DFT results

* Au9Sn(010) slab (C2/m, #12), film 4.2 angstroms in thickness: DFT (r2SCAN) mean density of states in a window of roughly ±0.2 eV centred on EF 0.360 states/eV per atom
* ZnAl(100) slab (P4/nmm, #129), film 7.0 angstroms in thickness: HISS (remark: doubtful) mean density of states in a window of roughly ±0.2 eV centred on EF 0.353 states/eV per atom
* La2SeSTe4 (Amm2, #38), isolated sheet, 1 layer thick: HSE06+D3(BJ) mean density of states in a window of roughly ±0.2 eV centred on EF 0.142 states/eV per atom
* LaZnSi(11-20) slab (P63/mmc, #194), film 8.3 angstroms in thickness: BLYP mean density of states in a window of roughly ±0.2 eV centred on EF 0.686 states/eV per atom
* WTi2VC4 (R3m), (11-20) surface, 6.0 Å film: hybrid DFT (HSE06) mean density of states in a window of roughly ±0.2 eV centred on EF 0.282 states/eV per atom
* Mg3Y3CuSi2(10-10) slab (P-62m, #189), film 6.2 angstroms in thickness: hybrid DFT (HSE06) mean density of states in a window of roughly ±0.2 eV centred on EF 0.456 states/eV per atom
* Ge2Si2C(010) slab (Cm, #8), film 5.4 angstroms in thickness: DFT (PBEsol) mean density of states in a window of roughly ±0.2 eV centred on EF 0.410 states/eV per atom
* NbIr8(110) slab (I4/mmm, #139), film 17.4 angstroms in thickness: TASK mean density of states in a window of roughly ±0.2 eV centred on EF 0.918 states/eV per atom